* hexagonal Cr₅BSi₃ in P6₃/mcm, #193: mBEEF density of states within about 0.4 eV of the Fermi energy 0.581 states/eV per atom, spin polarization around the Fermi energy 1.59 %, largest atomic spin magnetic moment 1.240 μ_B
* triclinic ordered Zn₀.₅Cd₀.₅As₄ in P1̄, #2: r²SCAN ρ_calc 5.542 g/cm^3, average nearest-neighbor distance ⟨dNN⟩ 2.478 Å, length of lattice vector a 5.395 Å, lattice constant b 5.475 Å, cell length c 7.990 Å, mean separation ⟨d⟩ between cadmium and its 6 closest neighbors 2.854 Å
* tetragonal ordered SrAg₂Sb₀.₅As₁.₅ in P4̄m2, #115: r²SCAN length of lattice vector a 4.464 Å, cell length c 11.64 Å
* ordered BiSbSe₁.₅Te₁.₅, neutral antisite Bi on the Te sublattice (3-fold site) in a sheet, 20-site supercell: HSE (remark: doubtful) ionisation energy 5.12 eV
* zinc-blende BeSe in F-43m, Sn substituting for Be, 1 in 16: HSE calculated maximum gap around the Fermi energy 1.580 eV, calculated energy separation between the highest filled and lowest empty states 1.429 eV; vs experiment: undoped BeSe (F-43m): band gap = 4.2 eV
* trigonal titanium disilicide in P3₂12, #153, Re substitutional on Ti, 1/9 substitution: r2SCAN+SOC density of states within about 0.4 eV of the Fermi energy 0.321 states/eV per atom
* monoclinic MgGe₂O₅ in C2/c, #15, Al substitutional on Ge (4-fold site), 1/8 substitution: r²SCAN net spin magnetic moment per cell 1 μ_B, largest atomic spin magnetic moment 0.150 μ_B
* (1 0 0)-oriented orthorhombic Al₂Ni₃ surface in Fdd2, #43, t_film = 4.2 Å: SOGGA electron work function 4.73 eV
* In3BiTe4 in I4/mmm, (100) surface, 6.2 Å film: GGA-PBEsol (remark: doubtful) density of states within about 0.2 eV of the Fermi energy 0.381 states/eV per atom
* tetragonal AlPt₃ in P4/mbm, #127, Zn substitutional on Al, x_Zn = 12.5%: r²SCAN length of lattice vector a 5.469 Å, cell length c 7.890 Å, mean distance between the dopant and its 10 nearest neighbours 2.697 Å, relative variation of the volume per atom 0.021 %
* Sc2Nb3Ge3 in Amm2, Sb substituting for Ge (site 2 of 4), 1 in 12: GGA-PBEsol substitution energy E_sub 0.54 eV
* CdHg5STe5 in Cm, neutral Te-on-Hg antisite (site 2 of 5), 36-atom cell, from the pure elements: PET-MAD-S 1.6 (machine-learned potential) formation enthalpy 1.57 eV
* Mn2Se3 in R-3: GGA-PBEsol ρ_calc 6.490 g/cm^3, average nearest-neighbor distance ⟨dNN⟩ 2.453 Å, length of lattice vector a 6.117 Å, cell length c 16.43 Å, mean separation ⟨d⟩ between manganese and its 6 closest neighbors 2.470 Å
* monoclinic ordered SnSSe₀.₅Te₀.₅ in Pm, #6: HSE12 calculated electronic band gap 0.65 eV
* tetragonal In₁₂ScSr₃ in P4/mmm, #123, Pb substitutional on In (site 3 of 5), 1/24 substitution: TASK density of states within about 0.4 eV of the Fermi energy 0.437 states/eV per atom
* cubic Ir₃Fe in Pm3̄m, #221: GGA-PBEsol (remark: doubtful) density of states within about 0.4 eV of the Fermi energy 1.139 states/eV per atom, largest atomic spin magnetic moment 0.000 μ_B
* Mg2Pd3Sn2 in R3m: HSE density of states within about 0.2 eV of the Fermi energy 0.322 states/eV per atom
* tetragonal GaV₂Ta in P4/mmm, #123, Sn substitutional on Ga, x_Sn = 12.5%: HSE density of states within about 0.4 eV of the Fermi energy 0.598 states/eV per atom
* trigonal Cu₂Ni₅Co₃ in P3m1, #156, Pt substitutional on Ni (site 2 of 5), x_Pt = 20%: PBEsol+DMFT maximum dynamically screened moment of a d shell in the paramagnetic state 1.216 μ_B, maximum instantaneous local moment of a d shell 1.751 μ_B
* PbTiO3 in P21/m, Sn substituting for Pb, 1 in 6: DD-RSH-CAM calculated maximum gap around the Fermi energy 3.994 eV, calculated energy separation between the highest filled and lowest empty states 3.994 eV
* (1 1 0)-oriented L21 CuNi₂Sb surface, t_film = 4.2 Å: HSE (remark: doubtful: it includes the strain energy of another functional's geometry) surface energy σ 1.19 J/m2
* monoclinic Ru₁₂RhPd in P2/m, #10: r²SCAN density of states within about 0.4 eV of the Fermi energy 1.060 states/eV per atom, enthalpy of mixing ΔH_mix from the R3̄m end members PdRu₆ and RhRu₆ 8.234 meV/atom
* rhombohedral MoY₃O₆ in R3̄, #148: r²SCAN formation energy -3.34 eV per atom
* Sn₂RhCa, film, in (001) orientation,, ca. 15 Å thick, outermost tin exchanged for gallium: r²SCAN electron work function 4.07 eV
* (1 0 0)-oriented tetragonal Ba₄SbBiO surface in I4mm, #107, t_film = 7.8 Å: GGA-PBEsol surface energy σ 0.63 J/m2
* rhombohedral Hf₈C₅N₃ in R3̄m, #166, neutral Hf monovacancy (next to 4 C and 2 N), 32-site supercell: r²SCAN density of states within about 0.4 eV of the Fermi energy 0.141 states/eV per atom
* Ti4Mo3 in C2/m: HSEsol calculated electronic band gap 0.00 eV
* (1 0 0)-oriented tetragonal SnRhSr surface in P4/nmm, #129, t_film = 13.4 Å: HSEsol electron work function 3.20 eV
* Rh7In3 in P-1, neutral Rh vacancy (site 4 of 4), 30-atom cell: r²SCAN avg. 1NN radial relaxation around the defect (+ outward, − inward) -0.004 Å, largest host-atom relaxation distance 0.181 Å
* GdPdAl, (10-10) film, about 12 Å thick: HSE electron work function 2.90 eV
* rhombohedral HfNa₂I₆ in R3̄, #148, two-dimensional (2D) nanosheet, thickness of 3 layers: HSE06+D3 average nearest-neighbor distance ⟨dNN⟩ 2.919 Å, thickness d from the bottommost to the topmost atom 17.01 Å, mean interlayer spacing ⟨d⟩ 6.815 Å
* rhombohedral HgCd₂Se₃ in R3, #146, Mg substitutional on Cd (site 2 of 2), 1/8 substitution: GGA-PBEsol calculated energy separation between the highest filled and lowest empty states 0.129 eV